Formula, System, Functional, Remark, Result
H-terminated Si(111) (one H per top Si atom) with 2.6 H per nm² replaced by Br, surface area of 1.15 nm² per cell, HSE06//r²SCAN+rVV10, r2SCAN+rVV10 missed its lab check on level shifts, E_VBM − E_vac of the slab -5.70 eV; LUMO level of the slab relative to vacuum -3.99 eV
"a Si dangling bond (backed by one Ge, one O and one Si) near the interface of SiO2 on Si0.5Ge0.5(001) strained to Si", 0.7 Å into the Si0.5Ge0.5 from interface 2, TASK, one site in one model; the same calculation in HSE06 failed its lab check on Si and SiC, "effective electron correlation energy, U_eff, of the defect in charge state 0 0.98 eV"
Si vacancy near the interface of SiO2 on Si(001) under 1.5% biaxial tension, "d = 7.6 Å into Si from interface 1, 4 bonded Si neighbours", HSE, one site in one model, "spin-only total magnetic moment of the supercell, charge state 0 0.00 μ_B; minimum Si–Si distance across the vacancy (q = 0) 2.87 Å"
"aqueous conversion of [Sn(NH2OH)(H2O)5]²⁺ (distorted pentagonal pyramidal, singlet, ligand bound by 1 O on N, protonated at amine N) to [Sn(NH2OH)(H2O)4]²⁺ (square pyramidal, singlet, ligand bound by 1 O on N, protonated at amine N)", "balanced by liquid water; ligand, in any protonation state: hydroxylamine", ωB97M-V/SMD//B3LYP-D4 with no outer waters, not checked against measurements, standard Gibbs energy change at 25 °C -6.3 kJ mol⁻¹
gaseous Ta(O)H, name: hydridooxotantalum, binary-encounter-Bethe (BEB) theory on Hartree-Fock orbitals with an ωB97M-V threshold, not checked against measurements; Hartree-Fock's electronic state may differ from DFT's; a ground state's spin is unsure, 8 eV total electron ionisation (EI) cross-section 0.0227 Å²; 10 eV total electron ionisation (EI) cross-section 0.358 Å²; 12 eV total electron ionisation (EI) cross-section 0.772 Å²; 15 eV total electron ionisation (EI) cross-section 1.79 Å²; 20 eV total electron ionisation (EI) cross-section 3.47 Å²; 30 eV total electron ionisation (EI) cross-section 5.39 Å²
Ru(0001) surface with a 1/4 ML p(2×2) oxygen adlayer in hcp hollow sites, "surface Ru atom (bonded to O and 9 Ru, and to Zr of the adsorbate; 1.2 Å below the adsorbate-free surface's top heavy atom) beside intact adsorbed ZrCl4, adsorption density 0.99 nm⁻²", PBEsol ΔSCF on r²SCAN+rVV10 geometries, "its lab check passed, but had no case like this", "Ru 3d5/2 binding energy (referenced to the Fermi level, calibrated to one measured line) 279.74 eV; Ru 3d5/2 relative binding energy (substrate line set to zero) -0.25 eV"
the gas-phase dissociation GeMe(OMe)2 → Ge(OMe)2 + CH3, -, PBE0-D3(BJ)//ωB97X-D3(BJ), not checked against measurements, bond dissociation energy (BDE) at 0 K 1.04 eV
clean (111) surface of copper, "reaction Hf(NMe2)4 → C8H23HfN4* + H* (by C-H scission; Hf(NMe2)4 = tetrakis(dimethylamido)hafnium) at a full inhibitor layer of hexafluoroacetylacetone (enol) (bound by Hhfac → C5HO2F6* + ½ H2; 2.7 per nm²), surface cell area 1.48 nm², p = 10 Pa", transition-state theory on optB88-vdW//r²SCAN+rVV10, "not checked against measurements; assumes that the H is carried off; the inhibitors move aside, over an unknown barrier; with estimated vibrations", "log10(r_net / s⁻¹) per site at 150 °C, competing reactions neglected -7.5; log10(r_net / s⁻¹) per site at 250 °C, competing reactions neglected -7.1; log10(r_net / s⁻¹) per site at 350 °C, competing reactions neglected -6.8"
4H-SiC, "substitutional boron on the carbon site neighboring a missing carbon atom, 4H polytype, charge -1, on the C site with 4 Si at 1.89 Å, atom: B with 4 Si at 1.92 to 1.99 Å, part of the defect", r²SCAN ΔSCF, "such values missed their lab check, which had only other elements", B 1s BE shift referenced to the boron-on-silicon defect with charge -1 -3.43 eV; initial-state B 1s binding-energy shift with respect to the B_Si defect with charge -1 -3.07 eV; final-state screening term in ΔEB(B 1s) relative to B_Si(q = -1) -0.36 eV
hexagonal CdSe, substitutional iron on the cadmium site, HSE, this method missed its lab check, q_max (stable charge states) 1 e; minimum stable charge q_min 0.00 e
Ruddlesden–Popper (RP) compound Ca₂HfO₄, "Pbca (No. 61), (001) film strained biaxially by 0%, axes of the Ruddlesden-Popper aristotype cell, a ≤ b", GGA-PBEsol, the same calculation in PBEsol on the r2SCAN+rVV10 structure missed its lab check, high-frequency dielectric constant along a 4.06; electronic dielectric constant ε∞ along b 4.06; c-axis electronic dielectric constant 3.99
gas-phase reaction Co(CO)2(NO)(OH2) → Co(CO)2(NO) + H2O, -, PBE0-D3(BJ), -, length of the Co-O bond to the dissociating ligand before dissociation 2.172 Å; summed Wiberg-Mayer bond order to the departing ligand 0.14; relaxed force constant (1/compliance constant) of the scissile bond 58 N/m; Bader charge of the leaving ligand in the reactant 0.05 e; ΔE_elec for dissociation into unrelaxed fragments 62 kJ mol⁻¹
"amorphous multicomponent oxide with In, Ga and Zn cations in a mole ratio of 4:2:3", "O atom (bonded to 2 In, 1 Ga and 1 Zn; 2.79 Å from the defect) at interstitial H (charge +1; as a hydroxyl; nearest metals Ga at 2.3 Å, Zn at 2.4 Å, Ga at 2.8 Å, In at 3.1 Å and Zn at 3.2 Å)", r²SCAN, "such values missed their lab check; a learned potential made the glass; the sign means little, as η is near 1", ¹⁷O quadrupolar coupling constant C_Q -3.18 MHz; quadrupolar asymmetry 0.99
one aluminum atom on free-standing monolayer 1H-MoS₂ with a vacancy of one molybdenum and three of its sulfur neighbours (cut from the upper face), -, RPBE on r²SCAN+rVV10 geometries, not checked against measurements; the top is a crossing of two electronic states; leaving the opening costs more, "energy barrier for penetration through the sheet from above, measured from the landing site 0.48 eV"
MoCl₃(NH₂)⁻ formation by gas-phase elimination of atomic Cl from MoCl₄(NH₂)⁻, -, ωB97M-V//ωB97X-D3(BJ), not checked against measurements, dissociation energy at 0 K 3.76 eV
OH on the (111) surface of rhodium precovered with 7.0 chlorine atoms per nm², in-plane cell area 1.01 nm², optB88-vdW//rev-vdW-DF2, the same calculation in rev-vdW-DF2 missed its lab check on clean surfaces, "E_f (vs. H₂O(g), H₂(g)) 0.53 eV; change in adsorption energy relative to the clean surface (positive = weaker binding) 0.58 eV"